Calculated properties

With r²SCAN+rVV10, we obtain for an antiparallel bilayer of CdI2-type CaCl2 on InSe sliding from AbbA BaC to AbbA CbA stacking (sites lettered from the bottom, anions in capitals, strained to a common lattice) (remark: not checked against measurements) a lattice constant of 4.026 Å, a biaxial strain of the InSe layer of 0.52 %, a biaxial strain of the CdI2-type CaCl2 layer of -1.2 %, a change in the electrostatic potential step (vacuum above minus below) of 64.7 mV, a switchable 2D polarization (half the magnitude of the change in the vertical dipole per area) of 0.287 pC/m and an interlayer binding energy (in AbbA BaC stacking) of 11.62 meV/Å².
Calculations on the unimolecular decomposition of MoH2Cl2(g) to MoH2Cl(g) and Cl(g) with r²SCAN-D4//ωB97X-D3(BJ) (remark: not checked against measurements) yield a bond dissociation energy at 0 K of 4.10 eV.
Calculations on ZB ZnO containing 16.7% lithium and 16.7% boron (cation basis) (stress-free, one quasi-random Zn32Li8B8O48 cell) with r2SCAN (remark: not checked against measurements) yield an energy relative to the wurtzite phase of 0.6 meV per formula unit.
Calculations on the complex formed by a N vacancy and P substituting for Si in beta-trisilicon tetranitride (space group P6_3/m) (charge -3, spin 1/2, on the N site with 3 Si at a mean 1.74 Å, about Cs symmetry, nucleus: P with 2 Si at 2.16 Å, part of the defect and with the most spin) with HSE06 (remark: its atoms moved far from the named sites; the isotropic part lacks core polarization) yield a principal ³¹P hyperfine value (smallest in size) of 894 MHz, a principal ³¹P hyperfine value (middle in size) of 901 MHz and a principal ³¹P hyperfine value (largest in size) of 1486 MHz.